Calculations on one monolayer of PbGeSe2 in the SnS structure type, oriented with Ge,Se above and Pb,Se below (uniform ferroelectric switching at fixed lattice constants, s = path length over every atom) with r2SCAN+rVV10 (remark: not checked against measurements) yield an E_rel at s = 0.85 Å (reference: s = 0) of 81.1 meV per 4-atom cell, an E_rel at s = 1.02 Å (reference: s = 0) of 21.0 meV per 4-atom cell and an E_rel at s = 1.14 Å (reference: s = 0) of 0.1 meV per 4-atom cell.